{"compound": "Ba-Ni-Sn compound Ba2Ni5Sn4", "space_group": "C2/m", "method": "r²SCAN", "width of the energy range where the principal components of Re ε differ in sign [eV]": 0.00, "average interband ε₂ between 800 and 2500 nm": 26}
{"compound": "Y-Pt-Ga compound Y2Pt2Ga", "space_group": "Immm", "method": "r²SCAN", "width of the energy range where the principal components of Re ε differ in sign [eV]": 0.00, "average interband ε₂ between 800 and 2500 nm": 28}
{"compound": "BaCuSn2S4 (barium copper tin sulfide)", "space_group": "Cmcm", "method": "r²SCAN", "width of the energy range where the principal components of Re ε differ in sign [eV]": 0.00, "average interband ε₂ between 800 and 2500 nm": 5.9}
{"compound": "Ti-Pt-Au compound Ti2PtAu", "space_group": "P4/mmm", "method": "r²SCAN", "width of the energy range where the principal components of Re ε differ in sign [eV]": 0.00, "average interband ε₂ between 800 and 2500 nm": 35}
{"compound": "Mg4Ag2Al", "space_group": "R-3m", "method": "r²SCAN", "width of the energy range where the principal components of Re ε differ in sign [eV]": 0.00, "average interband ε₂ between 800 and 2500 nm": 34}
{"compound": "Au-Ga compound Au4Ga3", "space_group": "I4/mmm", "method": "r²SCAN", "width of the energy range where the principal components of Re ε differ in sign [eV]": 0.00, "average interband ε₂ between 800 and 2500 nm": 61}
{"compound": "Ca4SiAs", "space_group": "P4/mmm", "method": "r²SCAN", "width of the energy range where the principal components of Re ε differ in sign [eV]": 0.00, "average interband ε₂ between 800 and 2500 nm": 0.33}
{"compound": "Sr-Mg-Pt-Ga compound SrMgPt2Ga4", "space_group": "Amm2", "method": "r²SCAN", "width of the energy range where the principal components of Re ε differ in sign [eV]": 0.00, "average interband ε₂ between 800 and 2500 nm": 40}